DFT results

At the PBEsol (partly with r2SCAN force constants) + T-matrix and Boltzmann transport level, a lanthanum atom occupying a carbon lattice site (La_C) in 3C-SiC (q = +3, La relaxed off-site, no electron–phonon scattering) (remark: the same calculation in r2SCAN missed its lab check on dopants that give free carriers; the defect's scattering is probably a little low; may not be converged in the phonon mesh; from a small supercell, whose images affect the defect strongly) shows a lattice thermal conductivity at 300 K for a defect concentration of 1 × 10¹⁷ cm⁻³ of 478 W/m-K, a κph (T = 300 K, n_def = 1 × 10¹⁸ cm⁻³) of 443 W/m-K, a phononic thermal conductivity at 300 K with 1 × 10¹⁹ defects per cubic centimetre of 308 W/m-K and a kph (300 K, defect conc. 1e20 cm⁻³) of 119 W/m-K.